Calculated properties

anti-Th3P4-type La4Bi3; DFT-r2SCAN; lowest E_f (antisite pair) 3.85 eV